Computed values

Formula & Case & Functional & Remark & Result \\
\hline
α-cristobalite SiO2(101) with 4.9 single silanols per nm² & reaction O-Zr(C5H5)(NMe2)2* + O3 → O-Zr(C5H5)(NMe2)(NMeCH2-OOOH)* (oxidant's insertion; following O-H* + ZrCp(NMe2)3 → O-Zr(C5H5)(NMe2)2* + HNMe2; the grafted Zr is bonded to one O of the surface), 1.63 nm² cell & r2SCAN+rVV10 & not checked against measurements; a higher saddle may lie on the way; a lower path may exist; an electron probably moves on adsorption; one determinant describes ozone poorly; the surface has already gained unpaired spins & ΔE‡ (from the adsorbed state) 0.47 eV; effective energy barrier (largest climb from any state to any later state on the path) 0.47 eV \\
hydrogen-terminated germanium (111) with one Ge-H bond per top-layer atom & etch step (*Ge)GeF3 + HF(g) + HF(g) → *GeH + GeF4(g) + HF(g) (HF breaking the last Ge-Ge back bond, with a second HF as the proton's relay; once the site has reacted with 2 HF), 1.25 nm² supercell & r2SCAN+rVV10 & this method missed its lab check on barriers; other bonds change too & barrier height ΔE‡ above the adsorbed pre-reaction complex 2.06 eV; ΔETS vs. isolated reactants 1.13 eV \\
β-Si3N4(0001) surface with 6.0 NH2/nm² and 6.0 NH/nm² & reaction N-H* + VCl4 → N-VCl3* + HCl (first ligand exchange), surface cell area 1.50 nm² & RPBE//r2SCAN+rVV10 & r2SCAN+rVV10 missed its lab check on barriers; a lower path may exist & ΔE‡ (from the adsorbed state) 1.06 eV; energy of the transition state above the separated reactants 1.31 eV; overall barrier height, largest energy difference between any state and a later, higher one, counting desorption 1.31 eV \\
Si(110), with one H on each top Si atom & etch step (*Si)(*SiH)2SiH → the surface without it + SiH2(g) (SiH2 leaving, with its neighbour's H), 1.25 nm² cell & RPBE//r2SCAN+rVV10 & r2SCAN+rVV10 missed its lab check on barriers; a spin crossing wasn't calculated; a structure isn't fully relaxed; for the first to leave a perfect terrace; the products lie above the transition state; the saddle covers only part of the step & Ea 2.84 eV \\